{"formula": "tetragonal tungsten bronze K2LaNb5O15", "sg": "P4/mbm, no. 127", "case": "(001) plane strained biaxially by -1.2%", "xc": "DFT-PBEsol", "volume [Å³ per atom]": 13.2}
{"formula": "silver molybdenum telluride Ag2MoTe4", "sg": "I-42m, no. 121", "xc": "LMBJ", "remark": "doubtful: the gap is so narrow that the bands may be inverted", "mean electron effective mass [electron masses]": 0.55}